| compound | case | theory | remark | energy released on binding a free N atom, with the defect in charge state +2 both before and after [eV] | binding energy (positive if bound) relative to a free N atom (Fermi level at the VBM of monoclinic HfO2) [eV] |
|---|---|---|---|---|---|
| O vacancy with added N near the interface of monoclinic HfO2(001) on amorphous SiO2 | 0.8 Å from interface 2, on the monoclinic HfO2 side | HISS | one site in one model; a lower state of another sort isn't counted; includes a wider rearrangement of the stack; not checked against measurements | 2.67 | 7.22 |